Simulation summary

monoclinic Ag₄Au₃Zn (No. 12) was studied in r2SCAN meta-GGA, where its plasma frequency equals 7.91 eV, its rms Fermi velocity equals 12.2 ×10⁵ m/s, its resistivity times mean free path equals 10.0 ×10⁻¹⁶ Ω m², its lowest plasma frequency equals 7.47 eV, its highest plasma frequency equals 8.19 eV and its resistivity times mean free path along best axis equals 9.18 ×10⁻¹⁶ Ω m².

Within r2SCAN+rVV10, CsCuO (Cmcm) is found to have an electrons per atom (filled shells, Cs 5p) of 5.9, a band centre from the valence band top (filled shells, Cs 5p) of -9.31 eV, an electrons per atom (filled shells, Cu 3d) of 9.6, a band centre from the valence band top (filled shells, Cu 3d) of -2.41 eV, an electrons per atom (filled shells, O 2p) of 5.2 and a band centre from the valence band top (filled shells, O 2p) of -3.74 eV.

Ba2HoTaO6 (I4/m) was studied in r2SCAN meta-GGA (remark: 4f levels left out), where its gap slope with pressure equals 22.2 meV/GPa, its calculated gap slope with log volume equals -3.33 eV, its calculated least direct gap slope with log volume equals -3.50 eV and its hydrostatic bulk modulus equals 150 GPa.

monoclinic Ca₃AgGe₃ (No. 12) was studied in r2SCAN meta-GGA, where its interband ε2 (3 eV) equals 15 and its interband ε2 (5 eV) equals 6.3.